Simulation summary

[DFT-HSE06] O vacancy with added F near the amorphous Al2O3/amorphous In3GaZn2O8 interface, z = 6.7 Å into amorphous In3GaZn2O8, with z = 0 at interface 2 (remark: one site in one model; the defect moves or rebonds away from this site; a lower structure may be missing; not checked against measurements): binding energy (positive if bound) relative to a free F atom (Fermi level at the VBM of amorphous In3GaZn2O8) = 1.08 eV, binding energy (positive if bound) relative to a free F atom (Fermi level at mid-gap of amorphous In3GaZn2O8) = 2.21 eV, binding energy (positive if bound) relative to a free F atom (Fermi level at the CBM of amorphous In3GaZn2O8) = 3.34 eV
[DFT-HSE06] V_O with added F near the a-SiO2/a-InGaZnO4 interface (model 2), z = 5.7 Å into amorphous SiO2, with z = 0 at interface 2 (remark: one site in one model; not checked against measurements): binding energy (positive if bound) relative to a free F atom (charge +1 before and after) = 6.90 eV, binding energy (positive if bound) relative to a free F atom (charge 0 before and after) = 5.39 eV, binding energy (positive if bound) relative to a free F atom (Fermi level at the VBM of amorphous InGaZnO4) = 4.09 eV, binding energy (positive if bound) relative to a free F atom (Fermi level at mid-gap of amorphous InGaZnO4) = 5.41 eV, binding energy (positive if bound) relative to a free F atom (Fermi level at the CBM of amorphous InGaZnO4) = 6.61 eV
[HISS] an O vacancy with added F near the interface of amorphous HfO2 on amorphous InGaZn4O7, 1.0 Å into the amorphous HfO2 from interface 1 (remark: one site in one model; the defect moves or rebonds away from this site; a lower structure may be missing; not checked against measurements): binding energy (positive if bound) relative to a free F atom (Fermi level at the VBM of amorphous InGaZn4O7) = 1.26 eV, binding energy (positive if bound) relative to a free F atom (Fermi level at mid-gap of amorphous InGaZn4O7) = 2.96 eV, binding energy (positive if bound) relative to a free F atom (Fermi level at the CBM of amorphous InGaZn4O7) = 4.66 eV
[DFT-r2SCAN] Si dangling bond (backed by three O) with added F near the interface of nitrided SiO2 on Si(001), z = 5.9 Å into amorphous SiO2, with z = 0 at interface 1 (remark: one site in one model; the site was built around H, so may be tight; a lower structure may be missing; not checked against measurements): binding energy (positive if bound) relative to a free F atom (charge 0 before and after) = 6.81 eV, binding energy (positive if bound) relative to a free F atom (Fermi level at the VBM of Si) = 6.81 eV, binding energy (positive if bound) relative to a free F atom (Fermi level at mid-gap of Si) = 6.81 eV, binding energy (positive if bound) relative to a free F atom (Fermi level at the CBM of Si) = 6.81 eV
[DFT-r2SCAN] O vacancy with added F near the amorphous HfO2/amorphous InGaZnO4 interface, z = 1.9 Å into amorphous HfO2, with z = 0 at interface 1 (remark: one site in one model; includes a wider rearrangement of the stack; a lower structure may be missing; not checked against measurements): binding energy (positive if bound) relative to a free F atom (Fermi level at the VBM of amorphous InGaZnO4) = 2.88 eV, binding energy (positive if bound) relative to a free F atom (Fermi level at mid-gap of amorphous InGaZnO4) = 3.63 eV, binding energy (positive if bound) relative to a free F atom (Fermi level at the CBM of amorphous InGaZnO4) = 4.39 eV
[DFT-HSE06] O vacancy with added F near the amorphous Al2O3/amorphous InGaZn4O7 interface, z = 0.2 Å into amorphous InGaZn4O7, with z = 0 at interface 2 (remark: one site in one model; a lower structure may be missing; includes a wider rearrangement of the stack; not checked against measurements): binding energy (positive if bound) relative to a free F atom (Fermi level at the VBM of amorphous InGaZn4O7) = 3.58 eV, binding energy (positive if bound) relative to a free F atom (Fermi level at mid-gap of amorphous InGaZn4O7) = 4.81 eV
[HISS] O vacancy with added F near the amorphous Al2O3/amorphous InGaZnO4 interface, z = 6.6 Å into amorphous InGaZnO4, with z = 0 at interface 2 (remark: one site in one model; includes a wider rearrangement of the stack; not checked against measurements): binding energy (positive if bound) relative to a free F atom (charge +1 before and after) = 5.16 eV, binding energy (positive if bound) relative to a free F atom (Fermi level at the CBM of amorphous InGaZnO4) = 4.45 eV
[HISS] a Si dangling bond (backed by three C) with added F near the interface of SiO2 on 4H-SiC(11-20), 0.8 Å into the 4H-SiC from interface 2 (remark: one site in one model; the site was built around H, so may be tight; a lower structure may be missing; not checked against measurements): binding energy (positive if bound) relative to a free F atom (charge 0 before and after) = 6.03 eV, binding energy (positive if bound) relative to a free F atom (Fermi level at the VBM of 4H-SiC) = 4.04 eV, binding energy (positive if bound) relative to a free F atom (Fermi level at mid-gap of 4H-SiC) = 5.88 eV, binding energy (positive if bound) relative to a free F atom (Fermi level at the CBM of 4H-SiC) = 5.78 eV
[HISS] fluorine–nitrogen-vacancy complex in the vicinity of the Si(001)–Si3N4 interface, Si side of interface 1, d = 0.1 Å (remark: one site in one model; not checked against measurements): binding energy (positive if bound) relative to a free F atom (charge +1 before and after) = 5.67 eV, binding energy (positive if bound) relative to a free F atom (charge 0 before and after) = 5.84 eV, binding energy (positive if bound) relative to a free F atom (Fermi level at the VBM of Si) = 5.88 eV, binding energy (positive if bound) relative to a free F atom (Fermi level at mid-gap of Si) = 5.84 eV, binding energy (positive if bound) relative to a free F atom (Fermi level at the CBM of Si) = 5.60 eV
[HISS] N dangling bond (backed by three Ga) with added F near the interface of Al2O3 on GaN(0001), interface 2 (Al2O3 on N-polar GaN(000-1)), 1.3 Å into the GaN (remark: one site in one model; the site was built around H, so may be tight; a lower structure may be missing; the passivant doesn't stay bonded at the defect; the defect moves or rebonds away from this site; not checked against measurements): binding energy (positive if bound) relative to a free F atom (charge -1 before and after) = 2.51 eV, binding energy (positive if bound) relative to a free F atom (Fermi level at mid-gap of GaN) = 2.51 eV, binding energy (positive if bound) relative to a free F atom (Fermi level at the CBM of GaN) = 4.09 eV
[HISS] Ga dangling bond (backed by three As) with added F near the interface of Al2O3 on In0.5Ga0.5As(110), 1.1 Å into the In0.5Ga0.5As from interface 1, its upper (110) face against Al2O3 (remark: one site in one model; the site was built around H, so may be tight; a lower structure may be missing; the passivant also bonds to other atoms; not checked against measurements): binding energy (positive if bound) relative to a free F atom (charge 0 before and after) = 6.01 eV, binding energy (positive if bound) relative to a free F atom (Fermi level at the VBM of In0.5Ga0.5As) = 4.83 eV, binding energy (positive if bound) relative to a free F atom (Fermi level at mid-gap of In0.5Ga0.5As) = 5.25 eV, binding energy (positive if bound) relative to a free F atom (Fermi level at the CBM of In0.5Ga0.5As) = 5.67 eV
[HISS] O vacancy with added F near the amorphous Al2O3/amorphous SiO2 interface, z = 1.2 Å into amorphous Al2O3, with z = 0 at interface 1 (remark: one site in one model; a nearby site is lower; a lower state of another sort isn't counted; includes a wider rearrangement of the stack; a lower structure may be missing; not checked against measurements): binding energy (positive if bound) relative to a free F atom (Fermi level at the VBM of amorphous Al2O3) = 2.96 eV, binding energy (positive if bound) relative to a free F atom (Fermi level at mid-gap of amorphous Al2O3) = 6.21 eV
[HISS] Ge dangling bond (backed by three O) with added F near the interface of nitrided GeO2 on Ge(001), z = 5.1 Å into amorphous GeO2, with z = 0 at interface 1 (remark: one site in one model; the defect moves or rebonds away from this site; the site was built around H, so may be tight; a lower structure may be missing; not checked against measurements): binding energy (positive if bound) relative to a free F atom (Fermi level at the VBM of Ge) = 5.03 eV
[DFT-r2SCAN] an O vacancy with added F near the interface of amorphous HfO2 on amorphous In2O3, 0.6 Å into the amorphous In2O3 from interface 1 (remark: one site in one model; a lower structure may be missing; not checked against measurements): binding energy (positive if bound) relative to a free F atom (Fermi level at the VBM of amorphous In2O3) = 3.71 eV, binding energy (positive if bound) relative to a free F atom (Fermi level at mid-gap of amorphous In2O3) = 4.27 eV, binding energy (positive if bound) relative to a free F atom (Fermi level at the CBM of amorphous In2O3) = 4.83 eV
[DFT-HSE06] O vacancy with added F near the amorphous HfO2/amorphous In3GaZn2O8 interface, z = 6.4 Å into amorphous In3GaZn2O8, with z = 0 at interface 1 (remark: one site in one model; not checked against measurements): binding energy (positive if bound) relative to a free F atom (charge +1 before and after) = 5.78 eV
[HISS] Si dangling bond (backed by three O) with added F near the interface of SiO2 on Si0.75Ge0.25(110) strained to Si, z = 4.3 Å into amorphous SiO2, with z = 0 at interface 2 (remark: one site in one model; the site was built around H, so may be tight; a lower structure may be missing; not checked against measurements): binding energy (positive if bound) relative to a free F atom (charge 0 before and after) = 7.07 eV, binding energy (positive if bound) relative to a free F atom (Fermi level at the VBM of Si0.75Ge0.25) = 6.29 eV, binding energy (positive if bound) relative to a free F atom (Fermi level at mid-gap of Si0.75Ge0.25) = 6.86 eV, binding energy (positive if bound) relative to a free F atom (Fermi level at the CBM of Si0.75Ge0.25) = 7.07 eV
[DFT-r2SCAN] Ga dangling bond (backed by three N) with added F near the interface of SiO2 on the polar faces of GaN, interface 1 (SiO2 on Ga-polar GaN(0001)), 0.7 Å into the GaN (remark: one site in one model; the site was built around H, so may be tight; a lower structure may be missing; not checked against measurements): binding energy (positive if bound) relative to a free F atom (charge 0 before and after) = 5.40 eV, binding energy (positive if bound) relative to a free F atom (Fermi level at the VBM of GaN) = 3.09 eV, binding energy (positive if bound) relative to a free F atom (Fermi level at mid-gap of GaN) = 4.27 eV, binding energy (positive if bound) relative to a free F atom (Fermi level at the CBM of GaN) = 5.40 eV
[HISS] O vacancy with added F near the interface of orthorhombic Hf0.5Zr0.5O2(100) on amorphous SiO2, offset 0.7 Å from interface no. 1 toward the interior of the orthorhombic Hf0.5Zr0.5O2 (remark: one site in one model; not checked against measurements): binding energy (positive if bound) relative to a free F atom (charge +1 before and after) = 7.03 eV, binding energy (positive if bound) relative to a free F atom (charge 0 before and after) = 6.59 eV, binding energy (positive if bound) relative to a free F atom (Fermi level at the VBM of orthorhombic Hf0.5Zr0.5O2) = 1.99 eV, binding energy (positive if bound) relative to a free F atom (Fermi level at mid-gap of orthorhombic Hf0.5Zr0.5O2) = 5.21 eV, binding energy (positive if bound) relative to a free F atom (Fermi level at the CBM of orthorhombic Hf0.5Zr0.5O2) = 6.59 eV
[DFT-r2SCAN] Ga dangling bond (backed by three N) with added F near the interface of Al2SiO5 on GaN(0001), interface 1 (Al2SiO5 on Ga-polar GaN(0001)), 0.8 Å into the GaN (remark: one site in one model; the site was built around H, so may be tight; a lower structure may be missing; the passivant also bonds to other atoms; not checked against measurements): binding energy (positive if bound) relative to a free F atom (charge 0 before and after) = 5.56 eV, binding energy (positive if bound) relative to a free F atom (Fermi level at the VBM of GaN) = 3.32 eV, binding energy (positive if bound) relative to a free F atom (Fermi level at mid-gap of GaN) = 4.50 eV, binding energy (positive if bound) relative to a free F atom (Fermi level at the CBM of GaN) = 5.56 eV